Calculated properties

formula & symmetry & functional & result \\
\hline
Ta$_{3}$Co & #123 & PET-OMat-S (machine-learned potential) & C$_{44}$ 52.43 GPa; Poisson's ratio (Voigt–Reuss–Hill average) 0.396; v$_{L}$ (polycrystal) 4.097 km/s; polycrystalline transverse sound velocity 1.702 km/s; Debye temperature derived from elastic moduli 226.1 K \\
Cd$_{6}$HgSe$_{3}$Te$_{4}$ & #160 & Stillinger-Weber (force field) & C$_{44}$ 20.42 GPa; Poisson's ratio (Voigt–Reuss–Hill average) 0.293; v$_{L}$ (polycrystal) 3.523 km/s; polycrystalline transverse sound velocity 1.906 km/s; Debye temperature derived from elastic moduli 201.2 K \\
SrBe$_{2}$PAs & #107 & SevenNet-0 (machine-learned potential) & C$_{44}$ 22.15 GPa; Poisson's ratio (Voigt–Reuss–Hill average) 0.338; v$_{L}$ (polycrystal) 4.973 km/s; polycrystalline transverse sound velocity 2.462 km/s; Debye temperature derived from elastic moduli 316.8 K \\
MgCd$_{2}$HgSe$_{4}$ & #121 & PET-MAD-S 1.6 (machine-learned potential) & C$_{44}$ 22.49 GPa; Poisson's ratio (Voigt–Reuss–Hill average) 0.352; v$_{L}$ (polycrystal) 3.491 km/s; polycrystalline transverse sound velocity 1.669 km/s; Debye temperature derived from elastic moduli 183.2 K \\
InGa$_{4}$P$_{2}$Sb$_{3}$ & #160 & PET-MAD-S 1.6 (machine-learned potential) & C$_{44}$ 29.51 GPa; Poisson's ratio (Voigt–Reuss–Hill average) 0.257; Vickers hardness predicted by an empirical model 4.928 GPa; v$_{L}$ (polycrystal) 4.403 km/s; polycrystalline transverse sound velocity 2.517 km/s; Debye temperature derived from elastic moduli 279.4 K \\
Ga$_{5}$AlPN$_{5}$ & #156 & PET-OMat-S (machine-learned potential) & C$_{44}$ 75.46 GPa; Poisson's ratio (Voigt–Reuss–Hill average) 0.254; Vickers hardness predicted by an empirical model 12.57 GPa; v$_{L}$ (polycrystal) 6.993 km/s; polycrystalline transverse sound velocity 4.018 km/s; Debye temperature derived from elastic moduli 568.2 K \\
Nb$_{3}$Mo$_{3}$Ge$_{2}$Si & #189 & SevenNet-0 (machine-learned potential) & C$_{44}$ 46.97 GPa; Poisson's ratio (Voigt–Reuss–Hill average) 0.396; v$_{L}$ (polycrystal) 5.032 km/s; polycrystalline transverse sound velocity 2.085 km/s; Debye temperature derived from elastic moduli 277.6 K \\
YLi$_{5}$F$_{8}$ & #119 & DFT (PBEsol) & C$_{44}$ 36.51 GPa; Poisson's ratio (Voigt–Reuss–Hill average) 0.305; v$_{L}$ (polycrystal) 6.083 km/s; polycrystalline transverse sound velocity 3.221 km/s; Debye temperature derived from elastic moduli 498.1 K \\
ScZnAlO$_{4}$ & #160 & rigid-ion Morse (force field) & C$_{44}$ 78.00 GPa; Poisson's ratio (Voigt–Reuss–Hill average) 0.340; v$_{L}$ (polycrystal) 8.143 km/s; polycrystalline transverse sound velocity 4.008 km/s; Debye temperature derived from elastic moduli 609.0 K \\
Ca$_{2}$AuAl$_{7}$ & #99 & PET-OMAD-S (machine-learned potential) & C$_{44}$ 32.83 GPa; Poisson's ratio (Voigt–Reuss–Hill average) 0.292; v$_{L}$ (polycrystal) 5.242 km/s; polycrystalline transverse sound velocity 2.843 km/s; Debye temperature derived from elastic moduli 346.6 K \\
Mn$_{5}$Fe & #189 & MACE-MPA-0 (machine-learned potential) & C$_{44}$ 58.72 GPa; Poisson's ratio (Voigt–Reuss–Hill average) 0.345; v$_{L}$ (polycrystal) 6.361 km/s; polycrystalline transverse sound velocity 3.091 km/s; Debye temperature derived from elastic moduli 468.1 K \\
ZnIn$_{2}$PbCl$_{6}$ & #146 & HSE06 hybrid DFT & C$_{44}$ 1.36 GPa \\
Ti$_{2}$IrNiCu$_{2}$Al$_{2}$ & #115 & PET-OMat-S (machine-learned potential) & C$_{44}$ 90.88 GPa; Poisson's ratio (Voigt–Reuss–Hill average) 0.359; v$_{L}$ (polycrystal) 5.292 km/s; polycrystalline transverse sound velocity 2.483 km/s; Debye temperature derived from elastic moduli 347.8 K \\
ZrTa$_{2}$Mo$_{6}$ & #162 & PET-OMat-S (machine-learned potential) & C$_{44}$ 86.07 GPa; Poisson's ratio (Voigt–Reuss–Hill average) 0.339; v$_{L}$ (polycrystal) 5.237 km/s; polycrystalline transverse sound velocity 2.583 km/s; Debye temperature derived from elastic moduli 336.9 K \\
Sn4SSeTe2 & R-3m & DFT (PBEsol) & C$_{44}$ 50.61 GPa; Poisson's ratio (Voigt–Reuss–Hill average) 0.253; v$_{L}$ (polycrystal) 3.857 km/s; polycrystalline transverse sound velocity 2.218 km/s; Debye temperature derived from elastic moduli 242.1 K \\
AgInSn & I4mm & DFT (PBEsol) & C$_{44}$ 2.71 GPa; Drude ħω_p (rms average over x, y and z) 8.868 eV; intraband plasma frequency ω$_{p}$ (E ∥ ab) 9.229 eV; Drude plasma frequency for light polarized along c 8.098 eV; direction-averaged ρλ 8.134 10⁻¹⁶ Ω m²; ab-plane ρ × λ 7.625 10⁻¹⁶ Ω m² \\
Au$_{3}$InSb$_{2}$ & #139 & SevenNet-l3i5 (machine-learned potential) & C$_{44}$ 5.86 GPa; Poisson's ratio (Voigt–Reuss–Hill average) 0.431; v$_{L}$ (polycrystal) 2.801 km/s; polycrystalline transverse sound velocity 0.974 km/s; Debye temperature derived from elastic moduli 114.0 K \\
HfIr$_{2}$In & #123 & PET-OMat-S (machine-learned potential) & C$_{44}$ 79.72 GPa; Poisson's ratio (Voigt–Reuss–Hill average) 0.318; v$_{L}$ (polycrystal) 4.328 km/s; polycrystalline transverse sound velocity 2.235 km/s; Debye temperature derived from elastic moduli 288.5 K \\
MnRh2Al3 & P4/mmm & PET-OMat-S (machine-learned potential) & C$_{44}$ 112.8 GPa; Poisson's ratio (Voigt–Reuss–Hill average) 0.259; v$_{L}$ (polycrystal) 6.135 km/s; polycrystalline transverse sound velocity 3.499 km/s; Debye temperature derived from elastic moduli 488.5 K \\
CuGeAs$_{2}$ & #122 & PET-OMAD-S (machine-learned potential) & C$_{44}$ 17.59 GPa; Poisson's ratio (Voigt–Reuss–Hill average) 0.423 \\
KLiS & #129 & PET-OMAD-S (machine-learned potential) & C$_{44}$ 16.10 GPa; Poisson's ratio (Voigt–Reuss–Hill average) 0.242; v$_{L}$ (polycrystal) 5.079 km/s; polycrystalline transverse sound velocity 2.964 km/s; Debye temperature derived from elastic moduli 354.9 K \\
CsZn4Bi3 & P4/mmm & PET-MAD-S 1.6 (machine-learned potential) & C$_{44}$ 11.30 GPa; Poisson's ratio (Voigt–Reuss–Hill average) 0.296; v$_{L}$ (polycrystal) 2.295 km/s; polycrystalline transverse sound velocity 1.235 km/s; Debye temperature derived from elastic moduli 132.5 K \\
Ca2Pt3Cu & R-3m & PET-OMAD-S (machine-learned potential) & C$_{44}$ 40.17 GPa; Poisson's ratio (Voigt–Reuss–Hill average) 0.303; v$_{L}$ (polycrystal) 4.134 km/s; polycrystalline transverse sound velocity 2.198 km/s; Debye temperature derived from elastic moduli 280.8 K \\
Mg$_{2}$CdZnO$_{4}$ & #166 & MACE-MPA-0 (machine-learned potential) & C$_{44}$ 58.37 GPa; Poisson's ratio (Voigt–Reuss–Hill average) 0.298; v$_{L}$ (polycrystal) 6.486 km/s; polycrystalline transverse sound velocity 3.478 km/s; Debye temperature derived from elastic moduli 524.5 K \\